Calculated properties

silver tetracyanoborate (P$\bar{4}$3m) by MS0 -> heat of formation 0.29 eV/atom